First-principles data

1. trigonal Fe2Ni(10-10) in #164, film 7.0 angstroms in thickness: PBEsol (remark: doubtful: it includes the strain energy of another functional's geometry) surface energy per unit area 2.17 J/m2
2. wurtzite GaSb in P63mc, (10-10) surface, 14.9 Å film: LDA (remark: doubtful: it includes the strain energy of another functional's geometry) surface energy per unit area 0.54 J/m2
3. rock salt lead(II) selenide(1 1 0), film 17.4 angstroms in thickness: PBEsol surface energy per unit area 0.43 J/m2
4. zinc blende gallium(III) phosphide(1 1 0), film 17.3 angstroms in thickness: PBEsol surface energy per unit area 0.88 J/m2 [experiment: surface energy 1.9 J/m² (zinc-blende, (110) face)]